r2SCAN run on Au3SbSn2 (space group C2/c, monoclinic) finished: gold 5d occupation number per atom = 9.6, band center ε_5d − EF of occupied Au states = -4.93 eV, tin 5s occupation number per atom = 1.7, band center ε_5s − EF of occupied Sn states = -7.02 eV, tin 5p occupation number per atom = 2.6, band center ε_5p − EF of occupied Sn states = -3.37 eV
r²SCAN+rVV10 shifted to the HSE06 gap run on PbSnS2 (space group Pmc21) finished: long-wavelength index of refraction = 3.41, high-frequency dielectric constant = 11.6, optical constant n at 589 nm = 4.30, Δn (long-wavelength limit) = 0.212, birefringence (λ = 589 nm) = 0.350, optical absorption edge at 1 μm⁻¹ (direct transitions only) = 1.67 eV
r2SCAN run on MnRhTiSe4 (space group Cm) finished: stiffness matrix element C46 = -1.9 GPa
r²SCAN+rVV10 run on SbSc2Te (space group P63/mmc, hexagonal) finished: average Bader charge of Sc = 1.55 e, average Bader charge of Sb = -1.73 e, average Bader charge of Te = -1.37 e
r²SCAN+rVV10 run on Cl5Cs2Dy (space group Pnma, orthorhombic) finished: electron DOS effective mass = 4.0 m_0, Nc at room temperature = 2e+20 cm⁻³, splitting between the lowest and second-lowest conduction bands = 0.00 eV, mh = 3.7 m_0, density-of-states mass md* for holes = 3.7 m_0, effective density of states in the valence band at room temperature = 1.8e+20 cm⁻³
r2SCAN run on BRu6Zr2 (space group Fm-3m, cubic) finished: interband contribution to ε2 at 3 eV = 24, interband contribution to ε2 at 5 eV = 12
r2SCAN run on Au6Mg8Sc (space group R-3, rhombohedral) finished: average Bader charge of Sc = 1.62 e, average Bader charge of Mg = 1.55 e, average Bader charge of Au = -2.33 e
r²SCAN+rVV10 run on Y8AsP3Te4 (space group R-3m) finished: E_f = -1.8 eV atom⁻¹
r2SCAN run on Sc4PtCu3 (space group P4/mmm) finished: reflection dip wavelength λ_dip = 440 nm, reflectance at the dip = 26 %
r2SCAN run on La3Ni (space group Pnma, orthorhombic) finished: atomic volume = 30 Å³/atom
r²SCAN+rVV10 run on Br4F2OsTl2 (space group C2/m, monoclinic) finished: thallium 6s occupation number per atom = 2.0, mean energy of the filled thallium 6s states measured from the valence band edge = -4.16 eV, thallium 6p occupation number per atom = 0.6, mean energy of the filled thallium 6p states measured from the valence band edge = -3.15 eV, osmium 5d occupation number per atom = 5.9, mean energy of the filled osmium 5d states measured from the valence band edge = -3.31 eV
r2SCAN run on CrCu2Pd9 (space group P4/mmm, tetragonal) finished: chromium 3d occupation number per atom = 4.8, band center ε_3d − EF of occupied Cr states = -1.80 eV, palladium 4d occupation number per atom = 9.3, band center ε_4d − EF of occupied Pd states = -2.71 eV, copper 3d occupation number per atom = 9.8, band center ε_3d − EF of occupied Cu states = -2.03 eV